Calculations on Cl substituting for S (next to 3 Ti) in TiPtS4 in P-3m1 (1 in 16) with rev-vdW-DF2 yield a substitution energy of -0.59 eV.
With HSE06 hybrid DFT, we obtain for a Ga substitutional on Sc (Ga_Sc) (next to 3 Se and 3 Te) in Sc3Se2Te2 in #2 (on 1 of 12 sublattice sites) a substitution energy of 2.78 eV.
With DFT (PBEsol), we obtain for a Ge substitutional on C (Ge_C) in rock-salt tantalum carbide in #225 (on 1 of 27 sublattice sites) a substitution energy of 4.10 eV.
With r2SCAN meta-GGA, we obtain for Ga substituting for Pt in FePt2Ni9 in P4/mmm (1 in 8) a substitution energy of -0.63 eV.
Calculations on Si substituting for Al in NbNiAl2 in P4/mmm (1 in 16) with rVV10 (remark: doubtful: it includes the strain energy of another functional's geometry) yield a substitution energy of 0.49 eV.
Calculations on a Re substitutional on Ge (Re_Ge) in Cu2GeTe4Zn in #121 (on 1 of 5 sublattice sites) with TM (remark: doubtful: it includes the strain energy of another functional's geometry) yield a substitution energy of 2.80 eV.
Calculations on a Zn substitutional on Al (Zn_Al) in AlCrCu in #129 (on 1 of 8 sublattice sites) with WC (remark: doubtful: it includes the strain energy of another functional's geometry) yield a substitution energy of 0.54 eV.
With PET-MAD-S 1.6 (machine-learned potential), we obtain for Bi substituting for Cd (site 3 of 4) in Cd4Zn2Se3Te3 in P3m1 (1 in 12) a substitution energy of 1.67 eV.
Calculations on a Ga substitutional on B (Ga_B) (site 1 of 2) in ordered In0.5Al1.5BAs3 in #1 (on 1 of 8 sublattice sites) with r²SCAN+rVV10 (remark: doubtful: it includes the strain energy of another functional's geometry) yield a substitution energy of -2.35 eV.
With SevenNet-0 (machine-learned potential), we obtain for Fe substituting for Ru in Ca2La2Ru in P2/m (1 in 6) a substitution energy of 1.47 eV.
With r²SCAN+rVV10, we obtain for a Ge substitutional on Si (Ge_Si) in epsilon-FeSi-type nickel monosilicide (on 1 of 16 sublattice sites) a substitution energy of 0.70 eV.
Calculations on a Pt substitutional on Cu (Pt_Cu) (site 2 of 3) in Cu3GaSr4 in #25 (on 1 of 12 sublattice sites) with r²SCAN+SOC (remark: doubtful: it includes the strain energy of another functional's geometry) yield a substitution energy of -1.97 eV.
With HSE06 hybrid DFT, we obtain for a Ga substitutional on Pt (Ga_Pt) (next to 4 Cu and 8 Pt) in CuPt6W in #123 (on 1 of 24 sublattice sites) a substitution energy of -1.38 eV.
With SevenNet-l3i5 (machine-learned potential), we obtain for a Ti substitutional on Sc (Ti_Sc) in rock-salt scandium nitride in #225 (on 1 of 16 sublattice sites) a substitution energy of 0.34 eV.
With vdW-DF-C09, we obtain for a B substitutional on Si (B_Si) in monoclinic lanthanum oxyorthosilicate (on 1 of 4 sublattice sites) (remark: doubtful: it includes the strain energy of another functional's geometry) a substitution energy of 3.24 eV.
Calculations on an Au substitutional on Co (Au_Co) in CoLa5Sn in #123 (on 1 of 4 sublattice sites) with vdW-DF-C09 (remark: doubtful: it includes the strain energy of another functional's geometry) yield a substitution energy of -1.12 eV.
With PET-OMat-S (machine-learned potential), we obtain for a N substitutional on C (N_C) in CTi2Tl MAX phase (on 1 of 8 sublattice sites) a substitution energy of -1.71 eV.
Calculations on a N substitutional on O (N_O) in CaO6TeZr in #149 (on 1 of 18 sublattice sites) with SevenNet-l3i5 (machine-learned potential) yield a substitution energy of 4.78 eV.
With r2SCAN meta-GGA, we obtain for a Sb substitutional on Si (Sb_Si) in pentaniobium trisilicide (Nb5Si3) in #193 (on 1 of 12 sublattice sites) a substitution energy of 1.41 eV.
Calculations on an Ag substitutional on Ge (Ag_Ge) in beta-molybdenum digermanide (on 1 of 18 sublattice sites) with rVV10 (remark: doubtful: it includes the strain energy of another functional's geometry) yield a substitution energy of 1.41 eV.
Calculations on a Bi substitutional on Sc (Bi_Sc) (site 2 of 2) in S4Sc3 in #65 (on 1 of 12 sublattice sites) with DFT-LDA (remark: doubtful: it includes the strain energy of another functional's geometry) yield a substitution energy of 5.64 eV.
Calculations on a Ca substitutional on Mg (Ca_Mg) (next to 12 Mg) in AuMg7 in #225 (on 1 of 56 sublattice sites) with PET-OMat-S (machine-learned potential) yield a substitution energy of 0.71 eV.
With DFT-LDA, we obtain for a Bi substitutional on S (Bi_S) (site 2 of 2) in 4H-zinc sulfide (on 1 of 16 sublattice sites) (remark: doubtful: it includes the strain energy of another functional's geometry) a substitution energy of 3.85 eV.
With vdW-DF3-opt1, we obtain for a Ga substitutional on Pt (Ga_Pt) in Pt2Ru3 in #139 (on 1 of 10 sublattice sites) (remark: doubtful: it includes the strain energy of another functional's geometry) a substitution energy of -0.41 eV.